{"compound": "SrVCoAs2", "space_group": "I-4m2", "method": "r2SCAN", "real permittivity ε′ at 633 nm": 7.9, "Im(ε) at 633 nm": 10}
{"compound": "Y2MnIr3", "space_group": "R-3m", "method": "r2SCAN", "plasma frequency ω_p [eV]": 3.53, "√⟨v_F²⟩ [×10⁵ m/s]": 4.03, "electrical resistivity times electron MFP [×10⁻¹⁶ Ω m²]": 16.9, "ω_p,min [eV]": 3.45, "plasma frequency along the direction where it is highest [eV]": 3.66, "figure of merit ρλ along the optimal transport axis [×10⁻¹⁶ Ω m²]": 15.6}
{"compound": "ScRhSi", "space_group": "Pnma", "method": "r2SCAN", "EFG tensor eigenvalue V_zz for Sc [×10²¹ V/m²]": -1.48, "quadrupole asymmetry parameter for scandium": 0.56, "magnitude of C_Q(Sc) [MHz]": 7.88, "highest Sc NQR frequency [MHz]": 1.63, "EFG tensor eigenvalue V_zz for Rh [×10²¹ V/m²]": 4.62, "quadrupole asymmetry parameter for rhodium": 0.87}
{"compound": "Ca6In2N", "space_group": "Fm-3m", "method": "r2SCAN", "wavelength of the dip in R(λ) [nm]": 470, "R at the reflectance dip [%]": 39}
{"compound": "Ca4RhSn8", "space_group": "Pmm2", "method": "r2SCAN", "unscreened free-electron (Drude) plasma energy [eV]": 3.72, "smallest principal value of unscreened ħω_p [eV]": 2.12, "lowest plasmon frequency [eV]": 12.84, "−Re(ε)/Im(ε) at a wavelength of 633 nm": 0.90, "solar absorptance α_s (opaque) [%]": 32, "T_vis of a 10 nm film [%]": 32}
{"compound": "Pt7GaGe2", "space_group": "I4/mmm", "method": "r2SCAN", "real permittivity ε′ at 633 nm": -0.35, "Im(ε) at 633 nm": 28}
{"compound": "Y3WB7", "space_group": "Cmcm", "method": "r2SCAN", "unscreened free-electron (Drude) plasma energy [eV]": 1.63, "smallest principal value of unscreened ħω_p [eV]": 1.45, "lowest plasmon frequency [eV]": 18.88, "solar absorptance α_s (opaque) [%]": 54, "T_vis of a 10 nm film [%]": 31, "spectral extent of optical hyperbolicity [eV]": 0.00}
{"compound": "CsSrMnBr5", "space_group": "C2/c", "method": "r2SCAN+U+rVV10", "hole eff. mass (4° from bc-plane normal) [m₀]": 1.3, "effective mass of holes at 4° to the c-axis [m₀]": 3.5, "hole eff. mass (b direction) [m₀]": 3.8}
{"compound": "SrCa3Pd", "space_group": "Amm2", "method": "r2SCAN", "heat of formation [eV atom⁻¹]": -0.3}
{"compound": "Ag2GaAlO4", "space_group": "P-3m1", "method": "r2SCAN", "G-modulus [GPa]": 54.9, "elastic modulus [GPa]": 148, "ν": 0.35, "mass density [g/cm³]": 6.80, "bulk modulus [GPa]": 164, "universal elastic anisotropy (A_U)": 7.7}
{"compound": "Zr2ZnIn3", "space_group": "Cmmm", "method": "r2SCAN", "imaginary part of the dielectric constant due to interband transitions at 3 eV": 18, "imaginary part of the dielectric constant due to interband transitions at 5 eV": 11}
{"compound": "ScHf3", "space_group": "Pmm2", "method": "r2SCAN", "Bader partial charge averaged over Sc sites [e]": 1.21, "Bader partial charge averaged over Hf sites [e]": -0.40}